Simulation summary

Within DFT-r2SCAN, the Σ59 (3 3 10)[1-10] symmetric tilt grain boundary in bcc Nb (remark: not checked against measurements; may depend on the cell's size) is found to have a work of decohesion to relaxed, pristine free surfaces of 3.87 J/m². Within LAK on r²SCAN geometries, an O atom (bonded to 2 In and 2 Zn at 1.94 to 2.19 Å) in amorphous In-Ga-Zn-O (In:Ga:Zn = 4:1:1) (quenched structure 2, no defects) (remark: such values missed their lab check; a learned potential made the glass) is found to have a ¹⁷O quadrupole coupling constant (C_Q) of -2.95 MHz. Within r²SCAN on r²SCAN+rVV10 geometries, a C atom (bonded to O and 2 C, and to Mo of the surface; C-O 1.41 Å, C-C 1.47 to 1.51 Å, C-surface Mo 2.22 Å) of intact adsorbed hexafluoroacetylacetone (enol) on bare (110)-oriented molybdenum surface (adsorption density 0.89 nm⁻²) is found to have a net Bader charge of the carbon atom in the ground state of 0.36 e, a Bader charge on C in the core-hole state, including the charge of the hole of -0.59 e and an increase in the adsorbate's Bader electron population with the core hole (an overestimate of the charge transfer) of 0.79. A Co atom (bonded to 6 C, and to Si of the surface) of intact adsorbed CoCp(CO)2 on clean Si(100)-p(2×2) with buckled dimers (adsorption density 0.85 nm⁻²) was studied in r²SCAN on r²SCAN+rVV10 geometries (remark: partly dissociated, with a bond stretched by over 18%; less sure, as electrons probably drifted into a level that the hole pulls down), where its Bader charge on Co in the core-hole state, including the charge of the hole equals 0.29 e and its increase in the adsorbate's Bader electron population with the core hole (an overestimate of the charge transfer) equals 0.40. Within DFT-PBEsol, the tetragonal (P42/nmc) phase of Hf0.5Zr0.5O2 doped with Ba on 3.12% of cation sites, with 1.56% of the O sites vacant for charge compensation (Zr16Hf15BaO63 SQS supercell, one configuration, matched to the polar phase's (001) plane at -3% biaxial strain, own lowest-energy orientation) (remark: not checked against measurements; the tetragonal cell is distorted, and is tetragonal only on average) is found to have a shortest axis of the pseudocubic unit cell of 4.886 Å, an intermediate-length cell edge in the pseudocubic setting of 5.104 Å and a long-axis lattice parameter of the pseudocubic cell of 5.272 Å. The reaction Mo(C6H6)2 → Mo(C6H6)* + C6H6 on β-Si3N4(0001) with 6.0 OH and 6.0 NH per nm² (1.50 nm² cell, gas at 10 Pa) was studied in transition-state theory on r²SCAN+rVV10 (remark: this method missed its lab check on sticking probabilities; a lower path may exist; a structure isn't fully relaxed; an upper limit; from a constrained structure, not a true saddle; the final products' energy is unknown; the product isn't quite the equation's; the slab has a lower form; with estimated vibrations), where its log10(net TOF / s⁻¹) at 150 °C, without competing reactions equals -27.3, its log10(net TOF / s⁻¹) at 250 °C, without competing reactions equals -22.1, its log10(net TOF / s⁻¹) at 350 °C, without competing reactions equals -18.6 and its log10(net TOF / s⁻¹) at 450 °C, without competing reactions equals -16.0. H_i migration in hexagonal palladium silicide (Pd2Si) (space group #189) (highest saddle point for diffusion in the (001) plane, H coordinated by 3 Pd and 2 Si) was studied in DFT-r2SCAN (remark: rough, from a coarse k-mesh), where its V_rel equals 3.0 Å3. Within DFT-HSE06, a regular Al-O bond near the interface of amorphous HfO2 on amorphous Al2O3 (0.3 Å into the amorphous Al2O3 from interface 2, total charge 0, reaction: among the atoms of Al-O + H2, a step that breaks H-H and forms Hf-H, Hf-H and O-H) (remark: one path at one site in one model; not checked against measurements) is found to have a total-energy change from initial to final state of 0.84 eV. Within scalar-relativistic r²SCAN, a pair of neutral Ar and Hf atoms in vacuum (lowest electronic state found, unrestricted calculation) is found to have a difference between the numbers of majority- and minority-spin electrons at 2.6 Å of 2, a difference between the numbers of majority- and minority-spin electrons at 2.8 Å of 2, a difference between the numbers of majority- and minority-spin electrons at 3 Å of 2, a difference between the numbers of majority- and minority-spin electrons at 3.25 Å of 2 and a difference between the numbers of majority- and minority-spin electrons at 3.5 Å of 2. Within a mean-field microkinetic model on optB88-vdW//rev-vdW-DF2 (worse than guessing on published processes), thermal-mode ALD of Al3Ta, step 1 Ta(CH3)3Cl2, step 2 AlI3, step 3 H2, on the Al-terminated Al3Ta(110) growth surface (doses: 10 Pa for 2 s then 100 Pa for 10 s then 100 Pa for 10 s, with 5 s purges) (remark: this model missed its lab check; growth from the precursor alone may be false; the model has no sink for the precursor's carbon, so any that stays limits growth; saturation is unsure, as dense layers rebuild the surface; no growth of Al3Ta, with solid TaC favoured; that may be false, as this functional puts deposition too far uphill; not yet steady; a gap in growth may be false, as a full layer can jam in the model) is found to have a net Al growth per cycle at 300 °C of 0.00 atoms/nm² and a net Ta growth per cycle at 300 °C of 0.00 atoms/nm². Within a collision-limit estimate on ωB97M(2)//PBE0-D3(BJ) with Lindemann falloff, the gas-phase reaction BH2OCH(CH2N(CH3)2)(CH3) → BH2OCH(CH2NCH3)(CH3) + CH3 (remark: not checked against measurements) is found to have an upper bound on the rate constant as log10(k/s⁻¹), 300 °C, 100 Pa N2 of -8.6. Within one-shot HSE06 on r²SCAN+rVV10 orbitals and geometries, an isolated slab of 6 cation layers cut parallel to the (001) plane of β-Ga2O3 (space group C2/m) (12.2 × 3.0 × 5.8 Å cell setting, 2×1 lateral supercell, uptake of 4 H2O per 37 Å² of each surface) (remark: this method missed its lab check; some molecules are loosely bound and turn easily; sensitive to the arrangement of H; the k-mesh can miss a band edge) is found to have a bulk-referenced ionization potential (average of the two surfaces) of 8.18 eV. Within transition-state theory with Eckart tunneling on PW6B95-D3(BJ)//ωB97X-D3(BJ), the bimolecular gas-phase exchange IrCl3 + Zn(C2H5)2 → Ir(C2H5)Cl2 + Zn(C2H5)Cl (remark: not checked against measurements; overstated, as the saddle lies below the reactants; strong spin-orbit coupling is left out) is found to have a decadic logarithm of the reaction rate constant in cm³ per molecule per second at 100 °C in the high-pressure limit of -9.6, a decadic logarithm of the reaction rate constant in cm³ per molecule per second at 200 °C in the high-pressure limit of -9.9, a decadic logarithm of the reaction rate constant in cm³ per molecule per second at 300 °C in the high-pressure limit of -10.7 and a decadic logarithm of the reaction rate constant in cm³ per molecule per second at 400 °C in the high-pressure limit of -11.4. the decomposition of the NH adsorbate to H and N adatoms on mixed Al/Co-terminated CoAl(110) was studied in RPBE//rev-vdW-DF2, where its ETS − EIS, with the adsorbed reactant as initial state equals 1.42 eV. Within r²SCAN on r²SCAN+rVV10 geometries, the reaction Si-O + HF → Si-F + H-O of one molecule with one Si-O bond in fluorosilicate glass (SiOF) with 7% F (modelled as Si36F8O68) (at one 1.62 Å bond picked for a low transition state, with the attacked Si bonded to 1 F and 3 O, and the leaving O to 2 Si at an angle of 122° to the bond) (remark: not checked against measurements; the glass is a bond-switching model) is found to have a reactant complex energy with respect to the isolated molecule and the empty glass of -0.29 eV. The band of the rock of CH3 bonded to N (the 3rd highest in wavenumber of 3 such; 2 modes per cell) at the reacting site after the step O-H* + SiMe2(NMe2)2 → O-SiMe2(NMe2)* + HNMe2 on HfO2(-111) (monoclinic, hydroxylated, terminal OH 2.3/nm², bridging OH 2.3/nm²) (computational cell 1.3 nm² in area) was studied in rev-vdW-DF2 (remark: such values missed their lab check in r2SCAN+rVV10; the product may have lower forms), where its ω_harm (intensity-weighted mean) equals 1085 cm-1. Within DFT-r2SCAN, cleavage on the (100) plane of TiN (space group Fm-3m) (cut between atomic planes 2.12 Å apart, with Ti and N outermost on both sides) is found to have an areal density of broken bonds of 22.3 per nm² and a longitudinal elastic constant normal to the plane of 629 GPa. perovskite SrTiO3 with 1 Zr for Ti in 4 formula units ((110) film at -2% biaxial strain, space group P1, pseudocubic axes a ≤ b, single domain at 0 K and fixed strain) was studied in DFT-PBEsol (remark: the same calculation in r2SCAN+rVV10 missed its lab check; for one orientation of the dopants; the cell is polar, so this may be a frozen ferroelectric's response; omits the quantum motion that keeps real SrTiO3 non-polar), where its cross-plane relative permittivity εr from the D–E chord between ±1 MV/cm equals 75.1, its through-thickness polarization induced by a 1 MV/cm field (polarity with the weaker response) equals 5.32 μC/cm2 and its out-of-plane energy storage density at 1 MV/cm (stiffer polarity) equals 2.59 J/cm³. the reaction CHC* → CH* + C* on Al/Sc-terminated Al3Sc(111) precovered with 13.8 Al per nm² (slab area 1.16 × 10⁻¹⁴ cm² per cell) was studied in harmonic transition-state theory on rev-vdW-DF2 (remark: this method missed its lab check on clean surfaces' barriers; the barrier may be too high, as the path starts above the reactants' lowest state), where its log10(kf/s⁻¹) at 200 °C equals 4.1, its log10(kf/s⁻¹) at 300 °C equals 5.7, its log10(kf/s⁻¹) at 400 °C equals 6.9 and its log10 kb (s⁻¹ per site, unit coverages) at 300 °C equals -2.7. Within B3LYP-D4/C-PCM, the aqueous cleavage of the In-O bond of In(OH)2(H2O)-OGa(OH)2(H2O) (a cluster model of an oxide of In, Ga, Zn or Sn, such as IGZO or ITO) by H2O2 (keeping its O-O bond) (3 additional explicit waters, etchant concentration 1 mol/L, via initial coordination of the entering group to the metal) (remark: this method missed its lab check; the metal has fewer neighbors than in many solids, so may react far more easily than its film; the metal may hold too few waters; ωB97M-V's barriers on metals are below measured ones; forms with a further bridge, which can be much lower, were left out) is found to have a Gibbs energy change at 25 °C on going from the structure at the foot of the ωB97M-V barrier to the one at its top of 35.2 kJ mol⁻¹. Within DFT-r2SCAN, an O atom (bonded to 2 In and 1 Zn; 3.71 Å from the defect) at interstitial H (charge -1; as a hydroxyl; nearest metals Ga at 2.3 Å, In at 2.6 Å, Zn at 3.0 Å, Ga at 3.1 Å and In at 3.1 Å) in low-density amorphous InGaZnO4 (4.75 g/cm³) (remark: such values missed their lab check; a learned potential made the glass; metals trap two of the electrons, and in HSE06 such forms are almost never as stable as charge +1; the sign means little, as η is near 1) is found to have a ¹⁷O quadrupole coupling constant (C_Q) of -5.49 MHz and a quadrupole asymmetry parameter η of 0.94. An O atom (bonded to 1 In and 2 Ga at 1.79 to 2.04 Å) in amorphous In-Ga-Zn-O (In:Ga:Zn = 1:3:2) (quenched structure 5, no defects) was studied in r²SCAN with semicore states (remark: such values missed their lab check; a learned potential made the glass), where its ¹⁷O quadrupole coupling constant (C_Q) equals 4.42 MHz. Within ωB97M-V/SMD//B3LYP-D4 with no outer waters, the reaction [Ru(H2O)6]³⁺ + C7H5O2⁻ ⇌ [Ru(C7H5O2)(H2O)5]²⁺ + H2O in aqueous solution (ligand, in any protonation state: benzoate) (remark: this method missed its lab check; the method's mean absolute error on like measurements is 8.1 log units) is found to have a log K for binding at 25 °C of 15.7 and a ΔG°_rxn(25 °C) of -89.4 kJ mol⁻¹. Within HSE06 ΔSCF on r²SCAN+rVV10 geometries, a Si atom (in Cl3Si; bonded to 3 Cl, and to O of the surface) of reacted SiHCl3 (split into Cl3Si (on O) and H (on Si)) on dried amorphous SiO2, with strained, exposed Si and 1.4 free OH per nm² (coverage 0.69 per nm²) (remark: not checked against measurements; one small patch, and a learned potential made the glass; the surface is metastable, as it has a lower form; other products may be lower) is found to have a Si 2p3/2 CLS (ref. Si bonded to H and 3 Cl in SiHCl3 gas) of -0.20 eV.